{"compound": "amorphous Al₂O₃ with 7.2 OH/nm²", "system": "acetone adsorbed, 1.11 nm² cell", "method": "r2SCAN+rVV10", "remark": "not checked against measurements; includes a surface proton's move; one patch of a glass that a learned potential made; the slab has a lower form", "molecular adsorption energy (negative if bound) [eV]": -1.18}
{"compound": "amorphous Si₃N₄ film surface with NH₂ and NH site densities of 4.3 and 4.3 nm⁻², respectively", "system": "(benzene)(1,3-cyclohexadiene)ruthenium adsorbed on a full inhibitor layer of acetylacetone (enol) (bound by Hacac + NH2* → C5H7O2* + NH3; 3.4 per nm²), less one molecule per cell,, 1.16 nm² cell", "method": "r2SCAN+rVV10", "remark": "not checked against measurements; one patch of a glass that a learned potential made; the slab has a lower form", "molecular adsorption energy (negative if bound) [eV]": -0.69}
{"compound": "bare Ru(0001) surface", "system": "HfCl4 adsorbed on a full inhibitor layer of 3-hexyne (bound by hexyne → C6H9* + ½ H2; 3.2 per nm²), 1.57 nm² cell", "method": "r2SCAN+rVV10", "remark": "not checked against measurements", "molecular adsorption energy (negative if bound) [eV]": -0.49}
{"compound": "bare NiSi(010), in the setting Pnma, whose b is the shortest axis", "system": "(dimethylamino)trimethylsilane adsorbed, 1.13 nm² cell", "method": "r2SCAN+rVV10", "remark": "not checked against measurements; the slab has a lower form", "molecular adsorption energy (negative if bound) [eV]": -1.54}
{"compound": "amorphous SiO₂ with 4.1 OH/nm²", "system": "RuO4 adsorbed on a full inhibitor layer of benzotriazole (bound by benzotriazole + OH* → C6H4N3* + H2O; 2.1 per nm²), less one molecule per cell,, 1.45 nm² cell", "method": "r2SCAN+rVV10", "remark": "not checked against measurements; one patch of a glass that a learned potential made; the reference layer relaxed to a lower form; the slab has a lower form", "molecular adsorption energy (negative if bound) [eV]": -0.49}
{"compound": "bare W(110) surface", "system": "1,2,4-triazole adsorbed, 1.13 nm² cell", "method": "r2SCAN+rVV10", "molecular adsorption energy (negative if bound) [eV]": -2.57}
{"compound": "bare Cu(111) surface", "system": "tetrakis(dimethylamido)zirconium adsorbed on a full inhibitor layer of acetic acid (bound by AcOH → C2H3O2* + ½ H2; 6.7 per nm²), less one molecule per cell,, 1.48 nm² cell", "method": "rev-vdW-DF2//r2SCAN+rVV10", "remark": "not checked against measurements", "molecular adsorption energy (negative if bound) [eV]": -0.61}
{"compound": "Cu₂O(100) with 5.6 bridging OH/nm² (model of native copper oxide)", "system": "tetrakis(dimethylamido)hafnium adsorbed on a full inhibitor layer of 3-hexyne (bound by hexyne + H* → C6H11*; 2.8 per nm²), 1.43 nm² cell", "method": "rev-vdW-DF2//r2SCAN+rVV10", "remark": "not checked against measurements", "molecular adsorption energy (negative if bound) [eV]": -0.49}
{"compound": "TiN(111), with a full layer of O in the places of the next N, and H on one O in three", "system": "bis(cyclopentadienyl)ruthenium adsorbed, 0.93 nm² cell", "method": "r2SCAN+rVV10", "remark": "not checked against measurements", "molecular adsorption energy (negative if bound) [eV]": -0.96}
{"compound": "amorphous HfO₂ with 6.7 OH/nm²", "system": "FC6H4NH2 adsorbed, 1.19 nm² cell", "method": "ωB97M-V//r2SCAN+rVV10", "remark": "not checked against measurements; one patch of a glass that a learned potential made", "molecular adsorption energy (negative if bound) [eV]": -1.51}
{"compound": "amorphous TiO₂ with 4.1 OH/nm²", "system": "tricarbonyl(trimethylenemethane)ruthenium adsorbed on a full inhibitor layer of bis(dimethylamino)dimethylsilane (bound by SiMe2(NMe2)2 + H* → SiC4H12N* + C2H7N; 2.0 per nm²), less one molecule per cell,, 1.46 nm² cell", "method": "optB88-vdW//r2SCAN+rVV10", "remark": "not checked against measurements; one patch of a glass that a learned potential made", "molecular adsorption energy (negative if bound) [eV]": -0.94}
{"compound": "bare Mo(110) surface", "system": "Mo(CO)6 adsorbed on a full inhibitor layer of butylamine (bound by BuNH2 → C4H10N* + ½ H2; 5.9 per nm²), 1.54 nm² cell", "method": "optB88-vdW//r2SCAN+rVV10", "remark": "not checked against measurements", "molecular adsorption energy (negative if bound) [eV]": -0.50}